First-principles data

Formula; Symmetry; System; Method; Remark; Result
polar orthorhombic hafnia; Pca21, orthorhombic; complex formed by La incorporated on the Hf sublattice and F incorporated on the O sublattice (La(Hf)–F(O)), charge +1, spin 1/2, on the O site with 3 Hf at a mean 2.10 Å, about C1 symmetry, nucleus: O with 1 O at 2.07 Å, 2 Hf at 2.09 to 2.10 Å and 1 La at 2.31 Å, with the most spin; DFT-HSE06; "a lower, rearranged state exists; the electron may be partly the host's own"; "isotropic ¹⁷O hyperfine constant A_iso -60.3 MHz; anisotropic ¹⁷O hyperfine coupling constant b (A∥ = a + 2b) -85.8 MHz; oxygen-17 quadrupole coupling constant (QCC) -8.88 MHz; η 0.40; N↑ − N↓ in the atom's Voronoi cell 0.518 electrons; site-projected net spin of s character (PAW sphere) 0.011 electrons"
hafnium silicate (HfSiO4); I41/amd, tetragonal; complex formed by Ti incorporated on the Hf sublattice and F incorporated on the O sublattice (Ti(Hf)–F(O)), charge 0, spin 1/2, about Cs symmetry, nucleus: O with 1 Si at 1.63 Å, 1 Ti at 2.20 Å and 1 Hf at 2.21 Å, 2.2 Å from the atom with the most spin; DD-PBE0 on HSE06 geometries; -; "isotropic ¹⁷O hyperfine constant A_iso 4.15 MHz; anisotropic ¹⁷O hyperfine coupling constant b (A∥ = a + 2b) -0.85 MHz; oxygen-17 quadrupole coupling constant (QCC) 3.25 MHz; N↑ − N↓ in the atom's Voronoi cell 0.011 electrons"
HfZrO4; Pc; Sb on Hf's site, polar orthorhombic phase, Hf and Zr in alternate (001) planes, charge 0, spin 1/2, about C1 symmetry, nucleus: O with 2 Zr at 2.16 to 2.27 Å, 1 Sb at 2.17 Å and 1 Hf at 2.25 Å, 2.17 Å from the atom with the most spin; PBEsol on HSE06 geometries; this charge is never the stable one; "isotropic ¹⁷O hyperfine constant A_iso -65.2 MHz; anisotropic ¹⁷O hyperfine coupling constant b (A∥ = a + 2b) -16.8 MHz; oxygen-17 quadrupole coupling constant (QCC) -2.41 MHz; N↑ − N↓ in the atom's Voronoi cell 0.112 electrons"
monoclinic zirconium dioxide; P21/c, monoclinic; complex formed by Y incorporated on the Zr sublattice and N incorporated on the O sublattice (Y(Zr)–N(O)), charge +3, spin 1/2, on the O site with 3 Zr at a mean 2.09 Å, about C1 symmetry, nucleus: O with 4 Zr at 2.13 to 2.27 Å, 2.56 Å from the atom with the most spin; DFT-HSE06; -; "isotropic ¹⁷O hyperfine constant A_iso -9.24 MHz; anisotropic ¹⁷O hyperfine coupling constant b (A∥ = a + 2b) -3.21 MHz; oxygen-17 quadrupole coupling constant (QCC) -1.06 MHz; η 0.46; N↑ − N↓ in the atom's Voronoi cell 0.018 electrons; site-projected net spin of s character (PAW sphere) 0.001 electrons"
aluminum nitride (AlN); -; complex formed by Zr incorporated on the Al sublattice and O incorporated on the N sublattice (Zr(Al)–O(N)), charge 0, spin 1, about Cs symmetry, nucleus: O with 3 Al at 1.82 to 1.97 Å and 1 Zr at 2.21 Å, part of the defect, 2.21 Å from the atom with the most spin; DD-PBE0 on HSE06 geometries; the ground state is unsure; "isotropic ¹⁷O hyperfine constant A_iso -17.3 MHz; anisotropic ¹⁷O hyperfine coupling constant b (A∥ = a + 2b) -3.79 MHz; oxygen-17 quadrupole coupling constant (QCC) 1.72 MHz; N↑ − N↓ in the atom's Voronoi cell 0.123 electrons"
quartz (silica); P3221, trigonal; Hg incorporated on the Si sublattice (Hg(Si)), charge +1, spin 3/2, about C1 symmetry, nucleus: O with 1 Si at 1.67 Å, with the most spin, mean of 2 alike; DD-PBE0 on HSE06 geometries; "a lower, rearranged state exists; the ground state is unsure"; "isotropic ¹⁷O hyperfine constant A_iso -18.2 MHz; anisotropic ¹⁷O hyperfine coupling constant b (A∥ = a + 2b) -45.0 MHz; oxygen-17 quadrupole coupling constant (QCC) -15.8 MHz; N↑ − N↓ in the atom's Voronoi cell 0.931 electrons"
magnesium oxide (MgO); -; complex formed by a vacant Mg site and F incorporated on the O sublattice (Va(Mg)–F(O)), charge +1, spin 1, about Cs symmetry, nucleus: O with 6 Mg at 2.05 to 2.14 Å, 5.91 Å from the atom with the most spin; PBEsol on HSE06 geometries; HSE06, which gave the structure, may spread the hole too far; "isotropic ¹⁷O hyperfine constant A_iso -0.56 MHz; anisotropic ¹⁷O hyperfine coupling constant b (A∥ = a + 2b) -3.16 MHz; oxygen-17 quadrupole coupling constant (QCC) -0.62 MHz; N↑ − N↓ in the atom's Voronoi cell 0.040 electrons"
zinc oxide (ZnO); -; complex formed by N incorporated on the O sublattice and Ga incorporated on the Zn sublattice (N(O)–Ga(Zn)), charge +1, spin 1/2, about Cs symmetry, nucleus: O with 4 Zn at 1.93 to 2.00 Å, 3.31 Å from the atom with the most spin, mean of 2 alike; DFT-HSE06; -; "isotropic ¹⁷O hyperfine constant A_iso -1.38 MHz; anisotropic ¹⁷O hyperfine coupling constant b (A∥ = a + 2b) -3.75 MHz; oxygen-17 quadrupole coupling constant (QCC) -0.59 MHz; η 0.22; N↑ − N↓ in the atom's Voronoi cell 0.019 electrons; p-orbital spin population in the atom's PAW sphere 0.018 electrons"
anatase (titanium dioxide); -; Mn incorporated on the Ti sublattice (Mn(Ti)), charge 0, spin 3/2, about D2d symmetry, nucleus: O with 1 Mn at 1.89 Å and 2 Ti at 1.94 to 1.95 Å, 1.89 Å from the atom with the most spin, mean of 2 alike; r²SCAN on HSE06 geometries; in a test radical the isotropic part was over 25% off the all-electron value; "isotropic ¹⁷O hyperfine constant A_iso -1.41 MHz; anisotropic ¹⁷O hyperfine coupling constant b (A∥ = a + 2b) 2.84 MHz"
β-Ga2O3; C2/m; Be on Ga's site next to Zr on Ga's site, charge +1, spin 1/2, on the Ga site with 4 O at a mean 1.84 Å and the Ga site with 6 O at a mean 2.00 Å, about C1 symmetry, nucleus: O with 1 Be at 1.61 Å and 2 Ga at 1.83 to 1.95 Å, 2.67 Å from the atom with the most spin; DFT-HSE06; -; "isotropic ¹⁷O hyperfine constant A_iso -2.66 MHz; anisotropic ¹⁷O hyperfine coupling constant b (A∥ = a + 2b) -3.92 MHz; oxygen-17 quadrupole coupling constant (QCC) 5.52 MHz; η 0.43; N↑ − N↓ in the atom's Voronoi cell 0.020 electrons; site-projected net spin of s character (PAW sphere) 0.001 electrons"
bixbyite indium(III) oxide; -; Rh incorporated on the In sublattice (Rh(In)), charge +1, spin 1/2, on the In site with 6 O at a mean 2.18 Å, about Ci symmetry, nucleus: O with 1 Rh at 1.99 Å and 3 In at 2.22 to 2.29 Å, 1.99 Å from the atom with the most spin, mean of 2 alike; r²SCAN on HSE06 geometries; in a test radical the isotropic part was over 25% off the all-electron value; "isotropic ¹⁷O hyperfine constant A_iso -9.85 MHz; anisotropic ¹⁷O hyperfine coupling constant b (A∥ = a + 2b) -12.1 MHz"
alpha-aluminum oxide; -; Ir interstitial (Ir(i)), charge +2, spin 1/2, about Ci symmetry, nucleus: O with 4 Al at 1.88 to 2.08 Å and 1 Ir at 2.22 Å, 2.22 Å from the atom with the most spin, mean of 2 alike; r²SCAN on HSE06 geometries; in a test radical the isotropic part was over 25% off the all-electron value; "isotropic ¹⁷O hyperfine constant A_iso -126 MHz; anisotropic ¹⁷O hyperfine coupling constant b (A∥ = a + 2b) -26.4 MHz"
A-type lanthana; -; Ge incorporated on the La sublattice (Ge(La)), charge 0, spin 1/2, about C3v symmetry, nucleus: O with 1 Ge at 1.93 Å and 3 La at 2.51 to 2.56 Å, 1.93 Å from the atom with the most spin, mean of 3 alike; r²SCAN on HSE06 geometries; "this charge is never the stable one; in a test radical the isotropic part was over 25% off the all-electron value"; "isotropic ¹⁷O hyperfine constant A_iso -103 MHz; anisotropic ¹⁷O hyperfine coupling constant b (A∥ = a + 2b) -20.0 MHz"
tetragonal STO; -; vanadium incorporated on the Ti sublattice, charge 0, spin 1/2, about C1 symmetry, nucleus: O with 1 Ti at 1.89 Å, 1 V at 2.02 Å and 2 Sr at 2.69 to 2.70 Å, 2.02 Å from the atom with the most spin; r²SCAN on HSE06 geometries; "some of the distortion may be the host's own; in a test radical the isotropic part was over 25% off the all-electron value"; "isotropic ¹⁷O hyperfine constant A_iso 1.83 MHz; anisotropic ¹⁷O hyperfine coupling constant b (A∥ = a + 2b) -0.35 MHz"
gallium phosphide (GaP); -; complex formed by O incorporated on the P sublattice and Mg incorporated on the Ga sublattice (O(P)–Mg(Ga)), charge -1, spin 1/2, about Cs symmetry, nucleus: O with 2 Ga at 1.94 Å and 1 Mg at 2.00 Å, part of the defect, 2.89 Å from the atom with the most spin; r²SCAN on HSE06 geometries; in a test radical the isotropic part was over 25% off the all-electron value; "isotropic ¹⁷O hyperfine constant A_iso -129 MHz; anisotropic ¹⁷O hyperfine coupling constant b (A∥ = a + 2b) -8.97 MHz"
cubic Y2O3; Ia-3; Al on Y's site next to interstitial O, charge +1, spin 1/2, on the Y site with 6 O at a mean 2.28 Å, about C1 symmetry, nucleus: O with 1 O at 1.44 Å, 1 Al at 1.92 Å and 2 Y at 2.51 to 2.67 Å, part of the defect, 2.52 Å from the atom with the most spin; DFT-HSE06; this charge is never the stable one; "isotropic ¹⁷O hyperfine constant A_iso -23.8 MHz; anisotropic ¹⁷O hyperfine coupling constant b (A∥ = a + 2b) -22.0 MHz; oxygen-17 quadrupole coupling constant (QCC) -17.6 MHz; η 0.07; N↑ − N↓ in the atom's Voronoi cell 0.115 electrons; site-projected net spin of s character (PAW sphere) 0.004 electrons"